{"formula": "K₂Ag₂TiSe₄", "sg": "C222, No. 21", "xc": "r2SCAN meta-GGA", "remark": "without LO-TO splitting", "top optical phonon [cm⁻¹]": 325}
{"formula": "Mg₂SnO₄", "sg": "Cmc2₁, No. 36", "xc": "r²SCAN+D3(BJ)", "remark": "doubtful: it includes the strain energy of another functional's geometry", "energy of formation [eV per atom]": -2.48}
{"formula": "Zn₄SSe₂Te", "sg": "Pmm2, No. 25", "xc": "GGA-PBEsol", "energy of formation [eV per atom]": -0.61}
{"formula": "Hf₄O", "sg": "Pm3̄m, No. 221", "xc": "MS-PBEl", "energy of formation [eV per atom]": -1.03}
{"formula": "SmLa2O4Br", "sg": "P4/mmm", "xc": "PBEsol+SOC", "net moment [μB per atom]": 0.62}
{"formula": "KMnF₂Cl₂", "sg": "P4/mmm, No. 123", "xc": "HSE03", "calculated band gap [eV]": 0.00}
{"formula": "NbVPt₃Zn", "sg": "I4/mmm, No. 139", "xc": "r²SCAN+SOC", "density of states within about 0.4 eV of the Fermi level [states/eV per atom]": 0.553, "energy of mixing from V2Pt3Zn and Nb2Pt3Zn in the P4/mmm structure [meV/atom]": 5.846}
{"formula": "ZrInGa₂", "sg": "I4̄m2, No. 119", "xc": "MACE-MPA-0 (machine-learned potential)", "elastic constant C44 [GPa]": 50.48, "Poisson's ratio (Hill average)": 0.249, "longitudinal speed of sound in a polycrystal [km/s]": 4.729, "transverse speed of sound in a polycrystal [km/s]": 2.735, "elastic Debye temperature [K]": 337.3}
{"formula": "HfO2", "sg": "C2/m", "experimental value": "HfO2 (phase not stated): electronic permittivity = 4 (refractive index squared), refractive index = 1.95 (infrared)", "xc": "r²SCAN+D3(BJ)-ATM", "mean electronic relative permittivity": 3.735, "long-wavelength refractive index (mean over directions)": 1.933}
{"formula": "ZrTi₃N₄O₂", "sg": "Amm2, No. 38", "xc": "r2SCAN meta-GGA", "static permittivity": 25.6}
{"formula": "Zn₂Cd₂Se₃Te", "sg": "Pm, No. 6", "xc": "SevenNet-l3i5 (machine-learned potential)", "remark": "without LO-TO splitting", "top optical phonon [cm⁻¹]": 190}
{"formula": "EuOH", "sg": "R3̄m, No. 166", "case": "(0001) in-plane biaxial strain of -1.5%", "xc": "r²SCANh", "net moment [μB per atom]": 2.00}
{"formula": "InGa₃Te₂S₂", "sg": "P3m1, No. 156", "case": "[11̄00], [112̄0] shear strain component = +3.38%", "xc": "HSE06+D3(BJ)", "calculated smallest direct gap [eV]": 0.521, "energy relative to the unstrained cell [meV/atom]": 2.918, "shear stress [GPa]": 1.074}
{"formula": "Cs₂PoI₆", "sg": "I4/m, No. 87", "case": "(001) in-plane biaxial strain of +4.5%", "xc": "GGA-PBEsol", "mean electronic relative permittivity": 5.294, "long-wavelength refractive index (mean over directions)": 2.301, "birefringence (extraordinary less ordinary index)": 0.029}
{"formula": "NbRuSi", "sg": "P6̄m2, No. 187", "xc": "HSE06 hybrid DFT", "bulk modulus [GPa]": 249}
{"formula": "Lu₃GeSe₂", "sg": "Immm, No. 71", "xc": "HSE06 hybrid DFT", "lowest optical phonon at the zone centre (negative if imaginary) [cm⁻¹]": 72.13}
{"formula": "AgPdGa", "sg": "P-6m2", "case": "on the lattice of MgPdGa", "xc": "GGA-PBEsol", "mean distance to the nearest neighbour [Å]": 2.646, "mean distance from the Ag site to its 14 nearest neighbours [Å]": 2.921}
{"formula": "MnCu", "sg": "P4/mmm", "xc": "GGA-PBEsol", "remark": "doubtful: it relaxed to a cell whose proportions differ from the given one's by over 8%", "volume [Å³ per atom]": 11.7}
{"formula": "InSb2O4Br", "sg": "P4/mmm", "xc": "DFT-LDA", "bulk modulus [GPa]": 91}
{"formula": "Al2AsSb", "sg": "P-4m2", "case": "+1.2% biaxial strain in the (001) plane", "xc": "GGA-PBEsol", "remark": "without LO-TO splitting", "top optical phonon [cm⁻¹]": 348}
{"formula": "A15 V₃Si", "sg": "Pm3̄n, No. 223", "case": "uniaxial [110] strain of -3%", "xc": "MS-PBEl", "density of states within about 0.2 eV of the Fermi level [states/eV per atom]": 1.325, "energy relative to the unstrained cell [meV/atom]": 3.738, "uniaxial stress, positive in tension [GPa]": -4.703}
{"formula": "KTlCu₂Br₂Cl₂", "sg": "C2, No. 5", "xc": "r2SCAN meta-GGA", "energy of formation [eV per atom]": -1.06}
{"formula": "ZnO", "sg": "P6₃mc, No. 186", "case": "(112̄0) in-plane biaxial strain of -0.5%", "xc": "HSE06 hybrid DFT", "strain normal to the (11-20) plane [%]": 0.536}
{"formula": "Ga₂Al₂P₃As", "sg": "P3m1, No. 156", "xc": "DFT-LDA", "lowest optical phonon at the zone centre (negative if imaginary) [cm⁻¹]": 52.72}